Calculated properties

When CuSc2Si3 (1 1 0) (space group Fmmm, orthorhombic) is calculated with r²SCAN, the surface energy γ is 1.27 J/m².
When the (101) surface of Ba11In6O3 (space group I4/mcm) is calculated with r²SCAN, the surface energy γ is 0.54 J/m².